Relaxed structures from a DFT study of the P vacancy at the In core of the 30° Shockley partial in InP (F-43m)

They can include metastable forms and reference structures, such as a clean host or a free molecule. Learned potentials proposed many of the starting structures, and made any amorphous part.

The defect in the dipole's cell (In288P287, charge +2, net moment 1 μB), relaxed in r2SCAN:
575
Lattice="22.3452 -20.4671 0.9988 21.172 20.4671 -0.9253 0 0 16.707" pbc="T T T"
P 13.01 9.783 -0.394
In 29.911 10.655 -0.351
In 27.549 7.236 -0.253
P 27.517 9.787 -0.259
In 15.438 10.627 -0.274
P 15.466 13.194 -0.256
P 17.899 6.389 -0.22
P 25.148 6.383 -0.19
In 20.317 7.23 -0.186
P 20.288 9.785 -0.206
In 22.701 10.631 -0.204
P 22.701 13.187 -0.17
In 17.893 14.044 -0.18
In 25.107 14.039 -0.205
P 22.821 2.97 -0.095
In 17.974 3.837 -0.146
In 25.218 3.832 -0.126
P 17.957 16.604 -0.098
P 25.129 16.593 -0.124
In 20.385 17.47 -0.072
In 15.87 0.442 0.043
In 22.974 0.419 0.048
P 13.53 -0.477 0.143
P 20.569 -0.426 0.057
P 28.07 -0.362 0.108
P 18.312 -3.825 0.211
P 25.629 -3.81 0.226
In 20.719 -2.978 0.182
In 28.037 -2.916 0.248
In 30.581 0.518 0.179
In 13.557 -3.032 0.293
P 30.529 -7.23 0.41
P 32.982 -3.718 0.388
In 11.182 -6.56 0.477
In 32.95 -6.351 0.501
P 11.233 -4.045 0.491
P 8.742 -7.274 0.612
In 6.348 -3.007 0.732
In 35.434 -2.883 0.836
P 6.386 -0.443 0.867
In 4.05 0.467 0.984
P 42.912 -0.435 1.077
In 40.513 0.426 1.131
P 35.366 -0.341 1.196
P 4.402 3.001 1.238
In 6.856 3.827 1.302
P 6.919 6.385 1.423
In 35.894 3.866 1.489
P 35.953 6.42 1.537
P 9.975 -0.635 1.629
In 9.359 7.192 1.624
P 11.895 2.919 1.72
P 33.492 3.048 1.68
In 31.145 7.31 1.687
P 31.135 9.849 1.721
In 11.797 10.652 1.676
In 28.812 3.844 1.842
P 14.248 6.38 1.771
P 28.768 6.398 1.829
P 16.655 9.788 1.826
In 26.313 10.635 1.837
In 14.306 3.821 1.851
P 21.529 6.38 1.911
In 16.671 7.228 1.857
In 23.937 7.23 1.899
P 23.907 9.784 1.883
In 19.076 10.634 1.88
P 19.092 13.194 1.911
P 26.308 13.188 1.87
In 21.508 14.047 1.927
In 32.927 0.52 2.021
P 19.192 2.977 1.964
P 26.43 2.979 1.97
In 21.601 3.827 1.98
P 21.562 16.605 2.013
In 23.975 17.471 1.989
P 24.234 -0.432 2.132
In 12.247 0.408 2.145
In 19.367 0.43 2.147
In 26.633 0.434 2.066
In 21.929 -16.617 2.232
P 16.965 -0.423 2.192
P 19.517 -17.485 2.27
P 22.002 -14.058 2.325
In 24.42 -13.207 2.337
In 22.004 -6.388 2.345
P 21.952 -3.831 2.274
In 17.114 -2.976 2.303
In 24.361 -2.984 2.286
In 17.189 -13.198 2.381
P 17.202 -10.643 2.416
P 24.45 -10.644 2.373
In 19.611 -9.793 2.371
In 26.872 -9.805 2.425
P 19.594 -7.235 2.358
P 26.869 -7.232 2.401
In 14.761 -6.397 2.443
P 14.719 -3.842 2.408
P 29.262 -3.796 2.399
In 29.292 -6.408 2.484
In 31.748 -3.358 2.533
In 9.965 -3.1 2.473
P 31.728 -10.695 2.573
In 12.381 -9.806 2.555
P 12.364 -7.259 2.602
P 34.163 -7.228 2.619
In 7.537 -6.432 2.711
In 36.6 -6.405 2.818
P 7.561 -3.882 2.771
In 7.819 0.428 2.798
P 36.657 -3.839 2.888
In 39.105 -2.998 2.993
P 2.949 -0.436 3.088
In 0.556 0.435 3.137
P 39.256 -0.44 3.178
In 36.85 0.404 3.211
P 8.134 2.927 3.375
P 37.088 2.962 3.53
In 34.778 7.283 3.64
In 10.594 3.717 3.748
P 10.585 6.303 3.735
In 32.399 4.015 3.766
P 32.346 6.528 3.775
In 13.003 7.202 3.842
P 13.008 9.779 3.784
In 29.929 10.663 3.827
In 27.554 7.247 3.916
P 27.528 9.799 3.917
In 15.433 10.633 3.904
P 15.455 13.202 3.919
P 15.533 2.969 3.977
P 30.035 3.012 3.955
In 17.958 3.818 4.035
P 17.891 6.375 3.958
P 25.156 6.383 3.986
In 20.309 7.225 3.992
P 20.288 9.783 3.969
In 22.701 10.637 3.973
P 22.715 13.196 4.005
In 17.883 14.046 3.998
In 25.125 14.056 3.971
P 22.824 2.973 4.077
In 25.218 3.831 4.05
P 17.937 16.606 4.089
P 25.188 16.617 4.05
In 20.362 17.468 4.108
P 27.761 -0.472 4.22
P 20.614 -0.433 4.221
In 15.672 0.425 4.242
In 23.008 0.426 4.206
P 23.118 -17.476 4.318
In 25.543 -16.617 4.331
In 18.312 -16.622 4.364
P 25.621 -14.059 4.429
In 20.793 -13.206 4.418
P 23.214 -7.241 4.442
In 18.387 -6.39 4.448
P 18.333 -3.836 4.384
P 25.582 -3.844 4.397
In 20.734 -2.985 4.356
P 13.231 -0.434 4.37
P 18.382 -14.063 4.455
In 28.047 -13.221 4.502
P 28.085 -10.655 4.525
P 20.813 -10.647 4.458
In 16.008 -9.793 4.515
In 23.228 -9.801 4.458
P 15.984 -7.243 4.514
In 25.63 -6.405 4.481
In 13.482 -2.984 4.474
In 27.998 -3.019 4.491
In 30.016 0.551 4.525
P 13.606 -10.647 4.609
In 30.513 -9.826 4.643
P 30.53 -7.244 4.594
In 11.118 -6.353 4.665
In 32.966 -6.416 4.718
P 11.063 -3.763 4.684
P 33.028 -3.809 4.68
P 8.737 -7.253 4.791
In 6.433 -2.998 4.9
In 33.425 0.592 4.917
In 35.503 -2.97 4.995
P 6.724 -0.438 4.991
In 4.277 0.426 5.124
P 35.703 -0.439 5.343
P 42.829 -0.437 5.26
In 40.431 0.431 5.31
P 4.437 2.98 5.402
In 6.879 3.809 5.46
In 35.928 3.888 5.624
P 6.928 6.372 5.586
P 35.965 6.433 5.714
P 33.55 3.022 5.785
In 9.361 7.189 5.793
P 11.845 2.884 5.929
In 31.152 7.297 5.895
P 31.135 9.837 5.906
In 11.8 10.635 5.862
In 14.278 3.79 6.04
P 14.233 6.355 5.954
P 28.763 6.404 6.003
In 16.66 7.214 6.033
P 16.65 9.777 5.999
In 26.31 10.629 6.012
P 19.197 2.975 6.137
P 26.423 2.965 6.146
In 28.797 3.859 6.057
P 21.53 6.377 6.085
In 23.937 7.227 6.072
P 23.904 9.78 6.058
In 19.073 10.627 6.054
P 19.092 13.189 6.081
P 26.3 13.181 6.052
In 21.509 14.047 6.098
In 23.98 17.48 6.146
In 21.605 3.824 6.156
P 21.568 16.606 6.177
P 16.984 -0.435 6.289
P 24.178 -0.45 6.329
P 31.492 -0.412 6.343
In 19.379 0.426 6.28
In 26.559 0.417 6.329
P 19.495 -17.483 6.443
In 21.911 -16.618 6.409
P 21.991 -14.061 6.501
In 24.407 -13.208 6.515
P 24.439 -10.649 6.55
P 19.586 -7.238 6.543
In 21.996 -6.396 6.528
P 14.719 -3.854 6.533
P 21.936 -3.84 6.46
In 17.111 -2.987 6.458
In 24.346 -3.002 6.474
In 17.199 -13.192 6.556
P 17.201 -10.639 6.601
In 19.611 -9.794 6.552
In 26.861 -9.816 6.607
P 26.859 -7.252 6.579
In 14.765 -6.408 6.6
P 29.246 -3.856 6.587
In 12.112 0.401 6.567
P 31.728 -10.7 6.749
In 12.38 -9.817 6.69
P 12.365 -7.271 6.691
In 29.282 -6.424 6.668
In 31.645 -2.963 6.654
P 34.177 -7.254 6.826
In 7.529 -6.447 6.899
In 9.931 -3.099 6.914
In 36.607 -6.41 7.011
P 7.53 -3.901 6.992
P 36.652 -3.843 7.11
In 39.093 -2.99 7.187
P 2.978 -0.424 7.174
In 0.579 0.436 7.248
In 7.677 0.443 7.225
P 39.234 -0.43 7.404
In 36.843 0.483 7.475
P 8.088 2.962 7.578
P 9.933 -0.625 7.739
P 37.077 3.02 7.714
In 34.766 7.288 7.815
In 10.56 3.735 7.945
In 32.372 3.862 7.895
P 10.575 6.315 7.914
P 32.369 6.419 7.943
In 12.999 7.199 8.023
P 13.012 9.773 7.968
In 29.913 10.647 8.004
P 30.001 2.996 8.145
P 17.898 6.387 8.134
In 27.544 7.232 8.101
P 20.285 9.784 8.147
P 27.516 9.783 8.092
In 15.438 10.624 8.081
P 15.468 13.19 8.101
In 25.104 14.04 8.148
P 15.563 2.973 8.151
In 17.975 3.835 8.21
In 25.215 3.822 8.236
P 25.146 6.374 8.163
In 20.316 7.228 8.169
In 22.698 10.631 8.151
P 22.698 13.188 8.184
In 17.894 14.042 8.173
P 25.126 16.595 8.23
P 22.817 2.966 8.258
P 17.961 16.603 8.258
In 20.387 17.472 8.282
P 20.554 -0.433 8.408
P 27.808 -0.448 8.412
In 15.874 0.44 8.399
In 22.955 0.415 8.405
In 30.184 0.464 8.372
P 23.125 -17.477 8.482
In 18.321 -16.613 8.547
In 25.552 -16.62 8.489
In 20.71 -2.985 8.535
P 13.533 -0.479 8.498
P 18.386 -14.057 8.634
P 25.624 -14.063 8.595
In 20.797 -13.206 8.598
P 20.816 -10.648 8.635
In 23.229 -9.803 8.638
P 23.215 -7.245 8.62
In 18.368 -6.388 8.628
P 18.304 -3.832 8.563
P 25.576 -3.848 8.579
In 13.557 -3.034 8.647
In 27.986 -2.999 8.64
In 28.055 -13.235 8.67
P 28.087 -10.667 8.7
In 15.989 -9.791 8.693
P 15.96 -7.236 8.695
In 25.63 -6.407 8.656
P 13.577 -10.627 8.786
In 30.514 -9.828 8.821
P 30.528 -7.25 8.771
In 11.182 -6.563 8.831
P 11.233 -4.048 8.845
P 32.972 -3.764 8.77
In 32.944 -6.354 8.872
P 8.742 -7.281 8.966
In 6.346 -3.005 9.086
In 35.419 -2.961 9.187
P 6.382 -0.442 9.22
In 4.043 0.466 9.335
P 42.923 -0.434 9.424
In 40.527 0.431 9.466
P 35.644 -0.412 9.569
P 4.398 3 9.591
In 6.853 3.826 9.656
In 35.952 3.92 9.836
P 6.917 6.383 9.777
P 35.974 6.458 9.891
P 9.974 -0.635 9.983
P 33.536 3.157 10.041
In 9.357 7.19 9.979
In 31.155 7.281 10.033
In 11.794 10.651 10.033
P 11.895 2.919 10.075
P 14.248 6.378 10.129
P 31.139 9.825 10.069
In 14.307 3.82 10.206
In 28.812 3.851 10.246
P 28.766 6.4 10.18
In 16.671 7.226 10.212
P 16.655 9.787 10.182
P 23.907 9.78 10.235
In 19.076 10.633 10.234
In 26.311 10.634 10.188
P 26.306 13.188 10.221
P 19.196 2.974 10.32
P 26.43 2.97 10.327
In 21.606 3.821 10.34
P 21.53 6.375 10.265
In 23.939 7.224 10.255
P 19.091 13.193 10.266
In 21.507 14.048 10.281
In 23.973 17.472 10.344
P 21.56 16.606 10.369
P 31.323 -0.454 10.487
P 24.187 -0.445 10.497
In 12.247 0.407 10.499
In 19.378 0.427 10.513
In 26.573 0.421 10.482
In 33.559 0.686 10.504
P 19.514 -17.481 10.618
In 21.928 -16.62 10.583
P 21.934 -3.838 10.63
In 24.342 -2.996 10.649
P 16.973 -0.424 10.55
P 21.999 -14.062 10.677
In 17.21 -13.18 10.734
In 24.417 -13.215 10.69
P 24.443 -10.655 10.727
In 19.614 -9.789 10.725
P 19.588 -7.235 10.712
In 21.998 -6.393 10.701
P 29.244 -3.846 10.745
In 17.115 -2.978 10.659
P 17.205 -10.63 10.77
In 26.863 -9.817 10.779
P 26.858 -7.254 10.754
In 14.76 -6.4 10.797
In 29.276 -6.412 10.836
P 14.72 -3.844 10.762
In 9.965 -3.1 10.827
In 31.666 -2.99 10.809
P 31.726 -10.699 10.93
In 12.38 -9.813 10.908
P 12.364 -7.265 10.955
P 34.165 -7.236 10.978
In 7.536 -6.432 11.062
P 7.561 -3.882 11.123
In 36.601 -6.416 11.179
In 7.816 0.428 11.152
P 36.657 -3.851 11.257
In 39.106 -3.014 11.352
P 2.947 -0.435 11.443
In 0.553 0.436 11.494
P 39.361 -0.462 11.557
In 37.005 0.422 11.623
P 8.133 2.927 11.729
P 37.104 2.984 11.89
In 34.783 7.286 12.002
In 10.593 3.718 12.102
In 32.352 4.01 12.148
P 10.584 6.304 12.09
P 32.352 6.527 12.134
P 13.007 9.782 12.142
In 13.001 7.205 12.198
In 29.932 10.661 12.17
P 15.534 2.969 12.332
P 30.023 2.995 12.324
P 17.892 6.375 12.312
P 25.16 6.379 12.34
In 20.311 7.224 12.346
In 27.555 7.253 12.272
P 20.289 9.782 12.323
P 27.528 9.803 12.266
In 15.433 10.633 12.261
In 22.703 10.636 12.326
P 15.455 13.201 12.283
In 25.125 14.055 12.324
P 22.831 2.969 12.438
In 17.96 3.817 12.39
In 25.227 3.825 12.416
P 22.715 13.196 12.358
In 17.883 14.04 12.357
P 25.188 16.617 12.404
P 17.937 16.6 12.451
In 20.361 17.465 12.467
P 27.75 -0.454 12.604
P 20.629 -0.429 12.592
In 15.675 0.424 12.597
In 23.032 0.423 12.604
In 30.102 0.44 12.56
P 23.115 -17.475 12.673
In 18.333 -16.613 12.724
In 25.541 -16.617 12.685
P 18.335 -3.833 12.742
In 20.737 -2.982 12.718
P 13.233 -0.434 12.724
P 18.392 -14.055 12.81
P 25.621 -14.059 12.784
In 20.802 -13.203 12.773
P 20.815 -10.644 12.812
In 23.229 -9.8 12.812
P 23.212 -7.241 12.796
In 18.389 -6.387 12.805
In 25.628 -6.404 12.828
P 25.572 -3.847 12.753
In 13.484 -2.984 12.828
In 27.984 -3.001 12.8
In 28.047 -13.219 12.857
P 28.086 -10.655 12.879
In 16.01 -9.789 12.872
P 15.985 -7.239 12.869
P 30.529 -7.238 12.941
P 32.986 -3.762 12.942
P 13.608 -10.644 12.964
In 30.514 -9.816 12.996
In 11.12 -6.353 13.016
In 32.946 -6.349 13.035
P 11.064 -3.763 13.037
P 8.739 -7.254 13.139
In 6.433 -2.997 13.253
In 35.447 -2.994 13.345
P 6.723 -0.437 13.345
In 4.275 0.428 13.479
P 42.85 -0.441 13.632
P 35.794 -0.462 13.709
In 40.461 0.434 13.707
In 33.556 0.673 13.658
P 4.437 2.982 13.757
In 6.879 3.811 13.813
P 6.929 6.376 13.94
In 35.96 3.912 14.001
P 35.982 6.454 14.075
In 9.362 7.196 14.147
P 33.555 3.141 14.203
In 31.141 7.319 14.24
In 11.795 10.659 14.211
P 11.845 2.885 14.281
P 14.234 6.357 14.307
P 31.135 9.855 14.255
In 14.278 3.791 14.393
In 28.816 3.866 14.399
P 21.532 6.379 14.439
P 28.762 6.415 14.355
In 16.661 7.214 14.386
In 23.941 7.228 14.424
P 16.652 9.777 14.354
P 23.906 9.782 14.411
In 19.075 10.626 14.408
In 26.312 10.629 14.365
P 19.095 13.186 14.438
P 26.302 13.181 14.404
P 19.2 2.977 14.492
P 26.441 2.973 14.511
In 21.608 3.826 14.511
In 21.511 14.045 14.452
P 21.57 16.603 14.533
In 23.982 17.478 14.501
P 16.987 -0.432 14.645
P 31.454 -0.372 14.604
In 19.382 0.428 14.64
P 24.261 -0.423 14.718
In 26.681 0.431 14.747
P 19.501 -17.478 14.81
In 21.917 -16.614 14.77
P 21.955 -3.826 14.819
In 17.114 -2.984 14.815
In 24.366 -2.977 14.834
P 21.995 -14.057 14.858
In 17.215 -13.178 14.913
In 24.411 -13.201 14.87
P 24.445 -10.642 14.904
In 19.62 -9.783 14.907
P 19.596 -7.227 14.898
P 26.868 -7.239 14.927
In 22.008 -6.383 14.883
P 14.721 -3.85 14.888
P 29.258 -3.826 14.908
In 31.655 -2.908 14.933
In 12.11 0.401 14.919
P 17.211 -10.626 14.956
In 12.383 -9.81 15.045
In 26.866 -9.804 14.958
P 12.368 -7.265 15.045
In 14.767 -6.403 14.955
In 29.287 -6.393 15.005
P 31.728 -10.691 15.102
P 34.166 -7.222 15.15
In 7.531 -6.447 15.249
P 7.531 -3.901 15.343
In 9.931 -3.098 15.266
In 36.6 -6.396 15.368
P 36.631 -3.83 15.465
In 39.079 -2.992 15.541
P 2.985 -0.426 15.534
In 0.589 0.437 15.617
In 7.677 0.444 15.578
P 39.22 -0.433 15.779
In 36.813 0.455 15.916
P 8.089 2.963 15.93
P 9.933 -0.625 16.092
P 37.077 3.001 16.086
In 34.778 7.307 16.177
In 10.561 3.737 16.298
In 32.349 3.962 16.334
P 10.576 6.317 16.266
P 32.368 6.495 16.3
In 12.998 7.206 16.373
P 15.562 2.975 16.503
P 30.015 3.007 16.473
P 23.131 -17.475 16.84
In 25.556 -16.616 16.845
In 18.317 -16.615 16.914
P 18.387 -14.057 16.992
P 25.628 -14.058 16.95
In 20.798 -13.2 16.955
In 28.057 -13.228 17.024
P 20.825 -10.64 16.99
In 15.997 -9.781 17.049
In 23.238 -9.788 16.991
P 15.967 -7.227 17.05
P 23.236 -7.226 16.974
In 18.375 -6.381 16.983
In 25.653 -6.375 17.001
P 28.091 -10.657 17.052
P 13.585 -10.611 17.141
In 30.516 -9.817 17.173
